Simulation summary

We ran r2SCAN+rVV10 on the reaction ZnEt2 → ZnEt* + Et* (ZnEt2 = diethylzinc) at a full inhibitor layer of butanethiol (bound by BuSH → C4H9S* + ½ H2; 5.6 per nm²), less one molecule per cell, on clean (100) surface of TiN (in-plane cell area 1.78 nm²) (remark: other bonds change too; the inhibitors move aside, over an unknown barrier; the reference layer relaxed to a lower form) and found that its reacting Zn-C distance at the transition state is 2.25 Å, its reacting Zn-Ti distance at the transition state is 3.24 Å and its reacting C-Ti distance at the transition state is 2.42 Å.